First-principles data

Crystal	System	Method	Remark	Result
one Cl atom on free-standing monovacancy (V_C) graphene	-	transition-state theory on HSE06-D3(BJ) on r2SCAN+rVV10 geometries	not checked against measurements; the atom probably desorbs more easily than it passes; rough, by a factor of ten or more; no tunnelling	decimal logarithm of the 25 °C crossing rate in s⁻¹ over the through-sheet barrier from the as-landed state -54.3; decimal logarithm of the 400 °C crossing rate in s⁻¹ over the through-sheet barrier from the as-landed state -17.3
single hydrogen atom on a perfect, unsupported monolayer of hexagonal BN	-	transition-state theory on rev-vdW-DF2 on r2SCAN+rVV10 geometries	not checked against measurements; bonds of the sheet break open; the atom probably desorbs more easily than it passes; rough, by a factor of ten or more; no tunnelling	decimal logarithm of the 25 °C crossing rate in s⁻¹ over the through-sheet barrier from the as-landed state -40.6; decimal logarithm of the 400 °C crossing rate in s⁻¹ over the through-sheet barrier from the as-landed state -11.7
one Ne atom on free-standing monolayer h-BN with a four-atom hole (one N and its three neighbours) whose 6 rim atoms are replaced by O	-	transition-state theory on rev-vdW-DF2 on r2SCAN+rVV10 geometries	not checked against measurements; rough, by a factor of ten or more; no tunnelling	log10 k (through-sheet barrier-crossing rate k in s⁻¹ per opening, from gas at 1 bar, 25 °C) 1.0; log10 k (through-sheet barrier-crossing rate k in s⁻¹ per opening, from gas at 1 bar, 400 °C) 4.1
one P atom on free-standing pristine monolayer h-BN	-	transition-state theory on HSE06-D3(BJ) on r2SCAN+rVV10 geometries	not checked against measurements; bonds of the sheet break open; the guest pulls one of the sheet's atoms from its place; the atom probably desorbs more easily than it passes; assumes that the spin changes freely; rough, by a factor of ten or more; no tunnelling	decimal logarithm of the 25 °C crossing rate in s⁻¹ over the through-sheet barrier from the as-landed state -90.9; decimal logarithm of the 400 °C crossing rate in s⁻¹ over the through-sheet barrier from the as-landed state -34.6
one Cl2 molecule on free-standing monolayer h-BN with a ten-atom hole (two fused rings) whose 8 rim atoms each carry one H	the relaxed defect's two sides differ, and one is called the upper	transition-state theory on RPBE-D3(0) on r2SCAN+rVV10 geometries	not checked against measurements; the molecule can also react with the sheet; rough, by a factor of ten or more; no tunnelling	log10 k (through-sheet barrier-crossing rate k in s⁻¹ per opening, from gas at 1 bar, 25 °C) 5.7; log10 k (through-sheet barrier-crossing rate k in s⁻¹ per opening, from gas at 1 bar, 400 °C) 5.6
one Ar atom on free-standing pristine monolayer 1H-WS2	-	transition-state theory on HSE06-D3(BJ) on r2SCAN+rVV10 geometries	not checked against measurements; rough, by a factor of ten or more; no tunnelling	log10 k (through-sheet barrier-crossing rate k in s⁻¹ per opening, from gas at 1 bar, 25 °C) -241.6; log10 k (through-sheet barrier-crossing rate k in s⁻¹ per opening, from gas at 1 bar, 400 °C) -104.0
one Cl atom on free-standing monolayer h-BN with a divacancy	-	transition-state theory on rev-vdW-DF2 on r2SCAN+rVV10 geometries	not checked against measurements; bonds of the sheet break open; only between two bound sites, not for getting free; leaving the opening costs more; rough, by a factor of ten or more; no tunnelling	decimal logarithm of the 25 °C crossing rate in s⁻¹ over the through-sheet barrier from the as-landed state -1.5; decimal logarithm of the 400 °C crossing rate in s⁻¹ over the through-sheet barrier from the as-landed state 6.3
individual NH3 molecule on an unsupported graphene monolayer containing a single-ring six-vacancy cluster with 6 N_C substitutions on its rim	-	transition-state theory on RPBE-D3(0) on r2SCAN+rVV10 geometries	not checked against measurements; rough, by a factor of ten or more; no tunnelling	log10 k (through-sheet barrier-crossing rate k in s⁻¹ per opening, from gas at 1 bar, 25 °C) 0.7; log10 k (through-sheet barrier-crossing rate k in s⁻¹ per opening, from gas at 1 bar, 400 °C) 3.1
one He atom on free-standing monolayer h-BN with a triangular nine-atom hole (six B and three N) whose 9 rim atoms each carry one H	-	transition-state theory on r2SCAN+rVV10	not checked against measurements; rough, by a factor of ten or more; no tunnelling	log10 k (through-sheet barrier-crossing rate k in s⁻¹ per opening, from gas at 1 bar, 25 °C) 7.5; log10(A/s⁻¹) for barrier crossing through the sheet, per pore, from the gas at 1 bar and 25 °C 7.8; log10 k (through-sheet barrier-crossing rate k in s⁻¹ per opening, from gas at 1 bar, 400 °C) 7.8; log10(A/s⁻¹) for barrier crossing through the sheet, per pore, from the gas at 1 bar and 400 °C 8.0
one neon atom on suspended defect-free monolayer 1H-MoSe2	-	transition-state theory on HSE06-D3(BJ) on r2SCAN+rVV10 geometries	not checked against measurements; rough, by a factor of ten or more; no tunnelling	log10 k (through-sheet barrier-crossing rate k in s⁻¹ per opening, from gas at 1 bar, 25 °C) -116.8; log10 k (through-sheet barrier-crossing rate k in s⁻¹ per opening, from gas at 1 bar, 400 °C) -48.4
one He atom on free-standing monolayer 1T-HfS2 with one S vacancy in the upper face	-	transition-state theory on rev-vdW-DF2 on r2SCAN+rVV10 geometries	not checked against measurements; rough, by a factor of ten or more; no tunnelling	log10 k (through-sheet barrier-crossing rate k in s⁻¹ per opening, from gas at 1 bar, 25 °C) -31.7; log10 k (through-sheet barrier-crossing rate k in s⁻¹ per opening, from gas at 1 bar, 400 °C) -10.3
single Ar atom on freestanding graphene with a pore formed by removing one C₆ ring and replacing the 6 edge atoms with N	-	transition-state theory on RPBE-D3(0) on r2SCAN+rVV10 geometries	not checked against measurements; rough, by a factor of ten or more; no tunnelling	log10 k (through-sheet barrier-crossing rate k in s⁻¹ per opening, from gas at 1 bar, 25 °C) -9.7; log10 k (through-sheet barrier-crossing rate k in s⁻¹ per opening, from gas at 1 bar, 400 °C) -0.9
one Kr atom on free-standing monolayer h-BN with a ten-atom hole (two fused rings) whose 8 rim atoms each carry one H	the relaxed defect's two sides differ, and one is called the upper	transition-state theory on HSE06-D3(BJ) on r2SCAN+rVV10 geometries	not checked against measurements; rough, by a factor of ten or more; no tunnelling	log10 k (through-sheet barrier-crossing rate k in s⁻¹ per opening, from gas at 1 bar, 25 °C) -2.1; log10 k (through-sheet barrier-crossing rate k in s⁻¹ per opening, from gas at 1 bar, 400 °C) 2.6
one Ar atom on free-standing monolayer h-BN with a four-atom hole (one N and its three neighbours) whose 6 rim atoms each carry one H	-	transition-state theory on HSE06-D3(BJ) on r2SCAN+rVV10 geometries	not checked against measurements; rough, by a factor of ten or more; no tunnelling	log10 k (through-sheet barrier-crossing rate k in s⁻¹ per opening, from gas at 1 bar, 25 °C) -25.0; log10 k (through-sheet barrier-crossing rate k in s⁻¹ per opening, from gas at 1 bar, 400 °C) -7.7
one Kr atom on free-standing graphene with a ten-atom hole (two fused rings) whose 8 rim atoms each carry one H	-	transition-state theory on HSE06-D3(BJ) on r2SCAN+rVV10 geometries	not checked against measurements; rough, by a factor of ten or more; no tunnelling	log10 k (through-sheet barrier-crossing rate k in s⁻¹ per opening, from gas at 1 bar, 25 °C) -3.2; log10 k (through-sheet barrier-crossing rate k in s⁻¹ per opening, from gas at 1 bar, 400 °C) 2.1
Ne/graphene (one Ne atom, pristine free-standing sheet)	-	transition-state theory on r2SCAN+rVV10	not checked against measurements; bonds of the sheet break open; rough, by a factor of ten or more; no tunnelling	log10 k (through-sheet barrier-crossing rate k in s⁻¹ per opening, from gas at 1 bar, 25 °C) -258.0; log10(A/s⁻¹) for barrier crossing through the sheet, per pore, from the gas at 1 bar and 25 °C 5.3; log10 k (through-sheet barrier-crossing rate k in s⁻¹ per opening, from gas at 1 bar, 400 °C) -111.0; log10(A/s⁻¹) for barrier crossing through the sheet, per pore, from the gas at 1 bar and 400 °C 5.7